Calculated properties

Task: estimate the PBE0-D3(BJ)//ωB97X-D3(BJ) result for the gas-phase dissociation BH(NH2)2 → BH(NH2) + NH2 (remark: not checked against measurements).
Answer: bond strength (BDE, 0 K) 5.39 eV

Q: What does RPBE on rescaled r2SCAN geometries give for interstitial H in MoN in Pnma (another low site, H next to 3 Mo and 4 N, 1.73 Å from the nearest ideal Mo site) (remark: not checked against measurements)?
A: The relative energy E_rel with respect to the site most favoured by r2SCAN (H with 3 Mo and 4 N neighbours, no zero-point correction) is 0.00 eV.

Task: estimate the DD-r2SCAN result for Y_C in diamond (C) (in its lowest form at each charge).
Answer: minimum principal component of the elastic dipole tensor for q = 0 (positive = expansive) 35.0 eV, middle principal value of the elastic dipole tensor P_ij at q = 0 (positive = expands the crystal) 48.5 eV and highest principal component of the elastic dipole tensor, P_max (charge state 0, positive for expansion of the host) 66.8 eV

Q: What does scalar-relativistic r2SCAN give for an isolated neutral F–W atom pair (lowest electronic state found, spin-unrestricted)?
A: The expectation value of the total spin-squared operator S² at r = 1.1 Å is 0.76, the expectation value of the total spin-squared operator S² at r = 1.2 Å is 0.76, the expectation value of the total spin-squared operator S² at r = 1.3 Å is 0.77, the expectation value of the total spin-squared operator S² at r = 1.4 Å is 0.78, the expectation value of the total spin-squared operator S² at r = 1.5 Å is 3.78 and the expectation value of the total spin-squared operator S² at r = 1.6 Å is 8.76.

Task: estimate the DFT-LDA result for NaCl-type AlN with beryllium substituting for 2.08% of the cations and oxygen for 2.08% of the anions (stress-free, one quasi-random Al47BeN47O cell) (remark: not checked against measurements).
Answer: unit-cell parameter a 4.007 angstrom

Task: estimate the rev-vdW-DF2 result for H/C54-TiSi2(111) (Si-terminated, 18.4 preadsorbed Si/nm²) (1.36 nm² cell) (remark: the surface itself rearranges; the layer rearranges into a lower form than its reference; an adsorbed state may be short-lived; the layer is metastable).
Answer: closest H(ads)–Si(surf) contact 1.50 angstrom

Q: What does RPBE//r2SCAN+rVV10 give for the reaction SiCl2* → SiCl* + Cl* (decomposition of an adsorbed fragment; the group's Cl moves to a surface Si atom that is bonded to its site) bridging neighbouring atoms of two dimers in one row (Si and Si) on otherwise clean silicon (001)-(2×1) surface (2.36 nm² cell) (remark: not checked against measurements; a state with two lone dangling bonds may have a lower, spin-polarized form)?
A: The reaction energy ΔE is -0.32 eV.

Task: estimate the scalar-relativistic r2SCAN result for an isolated pair of neutral V and Ga atoms (lowest electronic state found, positive if the Ga end is positive).
Answer: μ at 1.2 Å separation -5.06 D, μ at 1.3 Å separation -4.84 D, μ at 1.4 Å separation -2.82 D, μ at 1.5 Å separation -3.08 D, μ at 1.6 Å separation -0.48 D and μ at 1.8 Å separation -1.12 D

Task: estimate the scalar-relativistic r2SCAN result for an isolated neutral Rh–Os atom pair (lowest electronic state found, classical scattering by the repulsive part of the potential, Rh striking Os at rest, by laboratory energy) (remark: not checked against measurements).
Answer: nuclear stopping cross section at 154 eV 338 eV Å², nuclear stopping cross section at 462 eV 696 eV Å², nuclear stopping cross section at 1541 eV 1400 eV Å² and nuclear stopping cross section at 4623 eV 2380 eV Å²

Q: What does DD-PBE0 on HSE06 geometries give for the B_C–B_C complex in 4H-SiC (4H polytype, charge -1, spin 1/2, on the quasi-cubic site of C and the quasi-cubic site of C, about Cs symmetry, nucleus: Si with 3 C at 1.88 to 1.91 Å and 1 B at 1.96 Å, 1.96 Å from the atom with the most spin, mean of 2 alike)?
A: The N↑ − N↓ in the atom's Voronoi cell is 0.062 electrons.

Task: estimate the DD-PBE0 on HSE06 geometries result for Ti_Zr in monoclinic ZrO2 (charge +1, spin 1/2, about C1 symmetry, nucleus: Zr with 7 O at 2.04 to 2.26 Å, 2.26 Å from the atom with the most spin) (remark: hardly checked against measurements for such a metal; a lower, rearranged state exists; the isotropic part is numerically unsure by about 3 MHz; the isotropic part lacks core polarization).
Answer: isotropic component of the ⁹¹Zr hyperfine tensor 7.93 MHz

Q: What does PBEsol (partly with r2SCAN force constants) + T-matrix and Boltzmann transport give for Mo_Ga in GaP (charge +1, 2 unpaired electrons, no free-carrier scattering) (remark: the same calculation in r2SCAN missed its lab check on dopants that give free carriers; the defect's scattering is probably a little low; leaves out scattering by the defect's spin or reorientation; from a small supercell, whose images affect the defect strongly)?
A: The phonon thermal conductivity at 300 K and a defect density of 1 × 10¹⁷ cm⁻³ is 96.8 W m⁻¹ K⁻¹, the phonon heat conductivity for 1 × 10¹⁸ defects per cubic centimetre at 300 K is 95.8 W m⁻¹ K⁻¹, the κ_ph (T = 300 K, n_def = 1 × 10¹⁹ cm⁻³) is 87.1 W m⁻¹ K⁻¹, the lattice thermal conductivity κ_L (300 K, 1e20 defects/cm³) is 53.9 W m⁻¹ K⁻¹ and the phonon thermal conductivity at 300 K and a defect density of 1 × 10²¹ cm⁻³ is 22.3 W m⁻¹ K⁻¹.

Task: estimate the HSE06 hybrid DFT result for H_O in a-GaZnO (Ga:Zn = 1:5) (mean over 6 sites with 1 Ga + 3 Zn around the site) (remark: a learned potential made the glass; not checked against measurements; leaves out levels buried in the valence band; some of its traps are shallow in r2SCAN, and may ionise in a larger cell).
Answer: position of the filled Kohn-Sham defect state relative to the CBM, q = -1 -1.15 eV

Task: estimate the rev-vdW-DF2 result for an ordered monolayer of the thiol C6HF5S (R-SH → RS* + H*, R = pentafluorophenyl, H* on a surface anion) on bare α-Al2O3(0001) (2.56 molecules per nm², 1 per cell).
Answer: ⟨N_bonds⟩ (molecule–surface) 2 per molecule, bond distance between the adsorbate F and the surface Al 2.08 angstrom and bond distance between the adsorbate S and the surface Al 2.28 angstrom

Q: What does transition-state theory on HSE06-D3(BJ) on r2SCAN+rVV10 geometries give for one Kr atom on free-standing pristine hexagonal bilayer SiO2 (remark: not checked against measurements; rough, by a factor of ten or more; no tunnelling)?
A: The log10 of the through-sheet barrier-crossing rate (s⁻¹ per pore, from the gas phase at 1 bar, 25 °C) is -26.1 and the log10 of the through-sheet barrier-crossing rate (s⁻¹ per pore, from the gas phase at 1 bar, 400 °C) is -8.4.

Q: What does LAK on r2SCAN geometries give for an O atom (bonded to 2 In and 1 Ga at 1.83 to 2.17 Å) (the higher in coupling of 2 such) in amorphous indium gallium oxide with an atomic In:Ga ratio of 3:1 (defect-free, quenched sample 2) (remark: such values missed their lab check; a learned potential made the glass)?
A: The C_Q (e²qQ/h) of ¹⁷O is 5.15 MHz.

Task: estimate the ωB97M-V/SMD//B3LYP-D4 result for the sixth transition state in the aqueous cleavage of the Si-N bond of Si(NH2)3-N(SiH3)2 (a cluster model of silicon nitride) by water (helped by NH4⁺) (3 further explicit waters, etchant at 1 mol/L, associative path; at this point: H transfer).
Answer: Si-N Wiberg bond order (bond to the leaving group) 0.42, intrinsic atomic orbital partial charge on the central silicon atom 1.72 e and IAO partial charge of the leaving nitrogen atom -1.09 e

Task: estimate the ωB97M-V//ωB97X-D3(BJ) result for gaseous RhCp(CO)(PH3) (name: carbonyl(cyclopentadienyl)(phosphine)rhodium) (remark: not checked against measurements).
Answer: ionisation energy (vertical) 7.01 eV, adiabatic ionization energy 6.66 eV, EA (adiabatic) 0.18 eV and negative-ion vertical detachment energy 0.97 eV

Task: estimate the r2SCAN ΔSCF result for an O atom (neighbours Zn at 1.88 Å (which has 4 O), Ga at 1.93 Å (5 O), Zn at 1.93 Å (4 O)) in a-InGaZnO4 model prepared by cooling at 3 K/ps (defect-free, quenched sample 3) (remark: not checked against measurements; a learned potential made the glass).
Answer: O 1s binding energy relative to the average for oxygen in the defect-free film -0.42 eV

Q: What does ωB97M-V//ωB97X-D3(BJ) give for gaseous RhH(PF3)4 (name: hydridotetrakis(trifluorophosphine)rhodium)?
A: The ΔE_relax (cation, neutral geometry → cation geometry) is -1.27 eV.

Q: What does rev-vdW-DF2//r2SCAN+rVV10 give for the reaction O-H* + PH3 → O-PH2* + H2 on a-SiO2 with an OH site density of 4.1 sites/nm² (1.45 nm² cell) (remark: not checked against measurements; one patch of a glass that a learned potential made; the slab has a lower form)?
A: The ΔE_r for forming the adsorbed products from the non-interacting reactants is 0.00 eV, the overall reaction energy, separated reactants to separated products is 0.05 eV and the byproduct desorption energy, E_des is 0.06 eV.

Q: What does HSE06 on r2SCAN+rVV10 geometries give for Ta,N-codoped monoclinic HfO2 (P21/c) with Ta on 12.5% of cation sites and N on 6.25% of anion sites (stress-free, one quasi-random Hf28Ta4O60N4 cell) (remark: not checked against measurements)?
A: The highest occupied level relative to that of the polar Pca2_1 phase, aligned at the anions is -0.17 eV and the CBO with respect to the polar Pca21 phase, aligned at the anions is -0.02 eV.

Task: estimate the r2SCAN+rVV10 result for the band of the Al-N stretch of NH2 bonded to Al (mixed with the motion of the slab's own bonds; 2 modes per cell) at the reacting site before the step N-H* + Hf(NEtMe)4 → N-Hf(NEtMe)3* + HNEtMe on AlN(10-10), with one NH2 on each top Al and one H on each top N (0.9 nm² cell).
Answer: min. harmonic freq. in the band 711 cm-1 and highest harmonic normal-mode frequency within the band 717 cm-1

Q: What does CCSD(T)//ωB97X-D3(BJ) give for gaseous SeO3 (name: selenium trioxide)?
A: The ionisation energy (vertical) is 12.93 eV and the EA (adiabatic) is 3.19 eV.

Q: What does ωB97M-V//ωB97X-D3(BJ) give for the reaction ScF(g) → Sc(g) + F(g) (remark: not checked against measurements; spin-contaminated)?
A: The bond strength (BDE, 0 K) is 6.10 eV.

Q: What does rev-vdW-DF2 give for the RhAl(110) slab with one Br atom substituted at the Rh site 2.3 Å below its Al/Rh-terminated surface (remark: metastable, as the impurity lies over 1 eV lower away from the site)?
A: The signed vertical distance of Br above the clean slab's top atoms is -1.62 angstrom, the off-centre displacement of the bromine atom is 0.64 angstrom, the Br–Rh nearest-neighbour distance is 2.62 angstrom, the Br–Al nearest-neighbour distance is 2.72 angstrom, the Bader effective charge of Br is -0.77 e and the maximum host-atom displacement is 0.58 angstrom.

Q: What does scalar-relativistic r2SCAN give for an isolated neutral Cl–I atom pair (lowest electronic state found)?
A: The energy of the second-lowest electron configuration found relative to the lowest at r = 0.25 Å is 0.94 eV, the energy of the second-lowest electron configuration found relative to the lowest at r = 0.3 Å is 0.61 eV, the energy of the second-lowest electron configuration found relative to the lowest at r = 0.35 Å is 0.20 eV, the energy of the second-lowest electron configuration found relative to the lowest at r = 0.5 Å is 0.72 eV, the energy of the second-lowest electron configuration found relative to the lowest at r = 0.6 Å is 0.20 eV and the energy of the second-lowest electron configuration found relative to the lowest at r = 0.9 Å is 0.15 eV.

Q: What does B2GP-PLYP-D3(BJ)//ωB97X-D3(BJ) give for the gas-phase dissociative ionization e⁻ + Ni(MeCp)(allyl) → Ni(allyl)⁺ + MeCp + 2 e⁻ (remark: not checked against measurements)?
A: The thermochemical threshold at 0 K is 10.59 eV.

Q: What does r2SCAN meta-GGA give for the Σ35 (513)[11-2] symmetric tilt grain boundary in fcc Cu (remark: not checked against measurements)?
A: The work of separation (W_sep) is 3.01 J m⁻².

Q: What does ωB97M-V//PBE0-D3(BJ) give for the gas-phase reaction HfCpCl3 → HfCl3 + Cp (remark: not checked against measurements)?
A: The ΔH_diss(298 K) of the bond is 436.1 kJ/mol, the Gibbs free energy change of the reaction at 298 K and 1 bar is 372 kJ/mol, the Gibbs free energy change of the reaction at 500 K and 1 bar is 330 kJ/mol and the Gibbs free energy change of the reaction at 700 K and 1 bar is 288 kJ/mol.

Q: What does scalar-relativistic ωB97M-V give for an isolated pair of neutral Br and Tc atoms (lowest electronic state found, relative to the separate atoms) (remark: not checked against measurements)?
A: The interaction energy at a separation of 0.3 Å is 9373.9 eV, the interaction energy at a separation of 0.35 Å is 6248.8 eV, the interaction energy at a separation of 0.4 Å is 4375.4 eV, the interaction energy at a separation of 0.45 Å is 3178.0 eV, the interaction energy at a separation of 0.5 Å is 2269.6 eV and the interaction energy at a separation of 0.6 Å is 1219.6 eV.

Q: What does HSE06 (relaxed in HSE06) give for oxygen vacancy in amorphous In–Ga–Zn–O (In:Ga:Zn = 1:2:1) (171-atom sample no. 3, Fermi level at the conduction band minimum, against ½O2) (remark: a learned potential made the glass; not checked against measurements; corrected for the glass's own relaxation)?
A: The formation energy of the energetically most favourable site, charge +2 is 2.58 eV.